DFT results

Compound, Space group, Case, Functional, Remark, Result
Ta-V-Fe compound TaVFe4, F-43m, "Ni_Fe, sublattice concentration 1/16", r2SCAN, doubtful, substitution energy E_sub -0.1 eV
ScSbSeTe2, C2/m, "2D sheet, 1 ML", HISS+SOC, -, computed Eg^dir 1.860 eV
In3Ga3S2Te4, Cm, "sheet, 3 layers", rVV10, -, computed bandgap 0.7 eV
Mn-Pd-Ag compound Mn4Pd5Ag, P4/mmm, -, PBEsol, not the ground state, density of states within about 0.4 eV of the Fermi energy 0.456 states/eV per atom; spin polarisation in the vicinity of the Fermi level -23.09 %; elastic stiffness c11 144.5 GPa; elastic stiffness c12 186.3 GPa; elastic stiffness c13 133.7 GPa; elastic stiffness c33 194.4 GPa
vanadium oxide (VO2), P-1, "(100) face, film thickness 9.2 Å", HSE06, -, magnetic moment 0.3 μB/atom
Ru-Co compound Ru3Co, P6_3/mmc, -, CHGNet 0.3.0 (machine-learned potential), -, volume 13 Å³/atom
Mg4La4Zn3CdIn4, P-43m, -, PET-MAD-S 1.6 (machine-learned potential), -, volume 24 Å³/atom
CdHgSSe, P3m1, -, Stillinger-Weber (force field), -, B0 57 GPa
niobium chromium aluminum carbide (Nb3CrAl2C2), P3m1, -, r2SCAN, without LO-TO splitting, top zone-centre optical mode 649 cm-1
Bi5SbTe9, P3m1, -, r2SCAN+D3(BJ), -, a-axis lattice constant 4.375 Å; lattice parameter c 31.36 Å
indium aluminum phosphide (InAl5P6), C222, -, HSE06, -, computed largest eigenvalue gap in the neighborhood of the Fermi level 2.328 eV; computed energy of the lowest unoccupied state relative to the highest occupied state 2.328 eV
W-Ru-Pt compound W2RuPt, I4/mmm, "(100) face, film thickness 7.8 Å", HSE06, doubtful, density of states within about 0.2 eV of the Fermi energy 0.634 states/eV per atom
Cu-Al compound Cu3Al, P3m1, -, r2SCAN+D4, -, density of states within about 0.2 eV of the Fermi energy 0.302 states/eV per atom
Fr2Se3, Cmc21, "(110) surface, 19.5 Å film", TASK, -, E_vac − E_VBM 3.6 eV
strontium copper manganese selenide (SrCuMnSe3), Cmcm, "V_Mn⁰, 36 atoms per supercell, pure elements as reference", r2SCAN, -, energy of formation 2.7 eV
Zr-Co-Ni-Zn compound ZrCoNiZn, F-43m, "Co_Ni⁰, 32-atom simulation cell", r2SCAN, "doubtful: the cells may be in different spin or electronic states, so their differences needn't come from the stated change", density of states within about 0.4 eV of the Fermi energy 0.440 states/eV per atom; cell spin magnetic moment 7.419 Bohr magnetons
Hf-Rh-Cu-Zn compound HfRhCuZn, F-43m, "Ti_Hf, sublattice concentration 1/8", HSE06, -, density of states within about 0.4 eV of the Fermi energy 0.524 states/eV per atom
In-Sn compound In2Sn7, P-31m, -, HSE06, -, computed bandgap 0.0 eV
Y2Pt3CuGe4, P-4m2, "neutral Pt vacancy (4-fold site), 30-atom cell, from the pure elements", HSE06, doubtful: it includes the strain energy of another functional's geometry, energy of formation 2.4 eV
titanium indium bismuth nitride (Ti4InBiN2), P-6m2, -, r2SCAN, -, a-axis lattice constant 3.213 Å; lattice parameter c 13.44 Å; ρ 7.513 g/cc; ⟨dNN⟩ 2.331 Å; shortest nearest-neighbor distance 2.108 Å
titanium niobium antimonide (Ti2NbSb), P4/mmm, -, PBEsol, -, B0 140 GPa
Co-Pt compound CoPt3, I4/mmm, "Ir_Co, sublattice concentration 1/8", vdW-DF2, -, density of states within about 0.4 eV of the Fermi energy 1.328 states/eV per atom; spin polarisation in the vicinity of the Fermi level -19.39 %; cell spin magnetic moment 18.68 Bohr magnetons; maximum site-projected spin moment 1.811 Bohr magnetons
Cu-Pd-Sn compound Cu5Pd3Sn3, Cm, -, PBEsol, -, density of states within about 0.4 eV of the Fermi energy 0.307 states/eV per atom
Pd-Au-Zn compound Pd2AuZn3, P4/mmm, -, PBEsol, -, formation energy -0.5 eV per atom